First-principles data

r2SCAN gives a neutral N interstitial in Mo4AlGeC2 in P-6m2 (32-atom cell) a density of electronic states g(E) within roughly 0.4 eV on either side of the Fermi level of 0.524 states/eV per atom. HSE06 predicts that SrMgAu5 in I-4m2 has a density of electronic states g(E) within roughly 0.4 eV on either side of the Fermi level of 0.285 states/eV per atom. PBEsol gives an aluminum-on-gallium substitution in Ti5Ru4Ga in P4/mmm (1 of 4 replaced) a density of electronic states g(E) within roughly 0.4 eV on either side of the Fermi level of 0.583 states/eV per atom. LDA predicts that TaWV2Se8 in Imm2 has a density of electronic states g(E) within roughly 0.4 eV on either side of the Fermi level of 0.621 states/eV per atom, a spin polarization near the Fermi level of -2.81 % and a highest spin magnetic moment among all atomic sites of 0.388 Bohr magnetons. SOGGA11 gives a silicon-on-aluminum substitution (site 8 of 15) in Co4Al13 in Pnnm (1 of 78 replaced) a density of electronic states g(E) within roughly 0.4 eV on either side of the Fermi level of 0.317 states/eV per atom. AM05 gives VNbO4 in C2/m a density of electronic states g(E) within roughly 0.4 eV on either side of the Fermi level of 0.490 states/eV per atom, a spin polarization near the Fermi level of 97.59 % and a highest spin magnetic moment among all atomic sites of 1.735 Bohr magnetons. HSE06 predicts that a neutral vacant iridium site (12-fold site) in HfIr6Si4 in P-6m2 (simulation box of 33 atoms) has a density of electronic states g(E) within roughly 0.4 eV on either side of the Fermi level of 0.260 states/eV per atom. PBEsol gives CaLa3Pt2Si2 in Pm a density of electronic states g(E) within roughly 0.4 eV on either side of the Fermi level of 0.750 states/eV per atom, a Hill-averaged shear modulus GH of 22.28 GPa, a VRH-averaged elastic modulus E of 60.73 GPa, a maximum zone-centre phonon frequency ω_max of the modelled cell of 311.6 cm-1, an E_mix (ref. Ca2PtSi and La2PtSi, both P21/m) of -1.363 meV/atom and an isotropic Poisson ratio (VRH) of 0.363.